Calculated properties

bare β-Si3N4(0001), C atom (bonded to 3 H and C; 2.6 Å above the adsorbate-free surface's top heavy atom) of intact adsorbed AlEt3, coverage 0.67 per nm² by r2SCAN on r2SCAN+rVV10 geometries (remark: the surface is metastable, as it has a lower form; at best metastable, as a reacted form is lower) -> ground-state partial charge on C from Bader analysis 0.00 e, C Bader charge (core-hole state, incl. hole charge) -1.09 e, Bader electron gain ΔN of the adsorbate in response to core ionization (overestimates the transferred charge) 0.15
near-interface O vacancy in Si4O5N2/Si(001), 4.7 Å into the amorphous Si4O5N2 from interface 1, at a site bonded to 2 Si by TASK (remark: one site in one model; one charge is only metastable; the defect moves or rebonds away from this site; its rebonding leaves an atom further out short of a bond; not converged with the cell's size; the same calculation in HSE06 missed its lab check) -> (+2/+1) charge transition level above the Si VBM -0.78 eV
CHOH on Ru(0001) at an initial Cp coverage of 1.3 nm⁻², 1.59 nm² cell by rev-vdW-DF2 (remark: an adsorbed state may be short-lived) -> nearest-neighbour C_ads–Ru_surf distance 2.07 angstrom, nearest-neighbour O_ads–Ru_surf distance 2.23 angstrom, C–H bond length in the adsorbate 1.10 angstrom, C–O bond length in the adsorbate 1.49 angstrom, O–H bond length in the adsorbate 0.98 angstrom
gaseous CFCl2I, name: dichlorofluoroiodomethane by G0W0@ωB97X-D3(BJ)//ωB97X-D3(BJ) -> BE of occupied level 1 (levels counted from the highest, degeneracies grouped) 10.4 eV, BE of occupied level 2 (levels counted from the highest, degeneracies grouped) 12.0 eV, BE of occupied level 3 (levels counted from the highest, degeneracies grouped) 12.6 eV, BE of occupied level 4 (levels counted from the highest, degeneracies grouped) 13.2 eV, BE of occupied level 5 (levels counted from the highest, degeneracies grouped) 14.4 eV, BE of occupied level 6 (levels counted from the highest, degeneracies grouped) 14.8 eV
an N dangling bond (backed by two Si) near the interface of Si3N4 on Si(001), 0.6 Å into the Si from interface 1 by HISS (remark: one site in one model; one charge is only metastable; the same calculation in HSE06 failed its lab check) -> (+1/0) charge transition level above the Si VBM -0.10 eV
the gas-phase protolysis Ni(acac)2 + HI → Ni(acac)I + Hacac, Hacac: acetylacetone (enol), acac: acetylacetonate by ωB97X-D3(BJ) (remark: a ground state's spin is unsure) -> molar reaction entropy ΔrS at T = 298 K and p = 1 bar 40.7 J/(mol K), ZPE contribution to the enthalpy of reaction 14.2 kJ/mol
o-hafnium(IV) oxide (Pca21), nitrogen substitutional on oxygen, on the O site with 3 Hf neighbours at a mean 2.10 Å, net spin 1 μB at charge 0 and 0 μB at charge -1, in a metastable form at charge -1 by DD-r2SCAN (remark: such values missed their lab check) -> free-to-bound emission linewidth at 0 K (electron capture in charge state 0) 0.53 eV, emission FWHM at 0 K for hole capture in charge state -1 0.54 eV
carbon (C) (Fd-3m), copper interstitial, charge -2, 1 unpaired electron by HSE06 (remark: from a small supercell, whose images affect the defect strongly) -> smallest eigenvalue of the on-site force-constant matrix of Cu 11.7 eV/Å², on-site IFC of Cu (intermediate axis) 34.8 eV/Å², largest eigenvalue of the on-site force-constant matrix of Cu 52.2 eV/Å²
m-zirconium(IV) oxide, yttrium–chlorine defect pair (Y_Zr–Cl_O), charge -1, spin 1/2, on the O site with 3 Zr at a mean 2.09 Å, about C1 symmetry, nucleus: Cl with 2 Zr at 2.44 to 2.46 Å, 3 O at 2.62 to 2.75 Å and 1 Y at 2.67 Å, part of the defect, 2.46 Å from the atom with the most spin by PBEsol on HSE06 geometries (remark: the isotropic part lacks core polarization; in a test radical the isotropic part was over 25% off the all-electron value) -> ³⁵Cl isotropic HFCC -1.88 MHz, ³⁵Cl dipolar hyperfine constant T (A∥ = a_iso + 2T) -0.35 MHz
the reaction Ta(CH3)3Cl2* → Ta(CH3)2Cl2* + CH3* on Al-terminated Al3Ta(110) precovered with 3.6 CH3CH(CH2)CH3 per nm², 1.4 nm² cell by optB88-vdW//rev-vdW-DF2 (remark: the same calculation in rev-vdW-DF2 missed its lab check on clean surfaces' barriers; DFT didn't follow the whole path) -> energy barrier for the surface reaction from the adsorbed initial state 1.18 eV, transition-state level on the energy profile, with the gas-phase reactant as zero 0.48 eV
interstitial In near the interface of amorphous HfO2 on amorphous InGaZn4O7, 0.4 Å into the amorphous HfO2 from interface 1, bonded to 4 O at charge +3, bonded to 3 O at charge +1 by HSE06 (remark: one site in one model; one charge is only metastable; includes a wider rearrangement of the stack; the defect moves or rebonds away from this site; not converged with the cell's size; its depth differs with its charge; this method missed its lab check) -> (+3/+1) charge transition level above the a-HfO2 VBM 2.94 eV, EC − Et (+3/+1, a-HfO2) 2.61 eV
Se-substituted polar orthorhombic Hf0.5Zr0.5O2 (Pca2_1) with Se on 1.56% of the anion sites, stress-free, one quasi-random Hf16Zr16O63Se cell, single domain, axis 1 the long one and 3 along the polarization as counted from fluorite by r2SCAN+rVV10 -> frozen-ion piezoelectric constant e33 0.59 C/m², e33 (internal-strain contribution) -2.01 C/m², clamped-ion C33 431 GPa